Calculated properties

Q: What does PET-OMAD-S (machine-learned potential) give for CsRbSnI2Br4 (space group I-4m2)?
A: The highest zone-centre vibration of the computed cell is 200.8 cm⁻¹ and the energy of mixing from CsRbSnI6 and CsRbSnBr6 in the F-43m structure is 6.443 meV/atom.

In the lab, bulk Al2O3 (θ, C2/m) shows a band gap of 7.4 eV.
Task: estimate the HSE06@PBE result for the (100) surface of θ-Al2O3 (space group C2/m) (17.2 Å film).
Answer: computed band gap 6.10 eV

Task: estimate the hybrid DFT (HSE06) result for a sheet of Tl2O.
Answer: computed widest gap near the Fermi level 1.534 eV and computed gap between filled and empty levels 1.534 eV

Q: What does PBE+D3 give for an Al atom occupying a Ge lattice site (site 2 of 2) in CdGeAs$_{2}$ (space group Amm2) (sublattice concentration 1/8)?
A: The density of states within about 0.4 eV of the Fermi level is 0.290 states/eV per atom.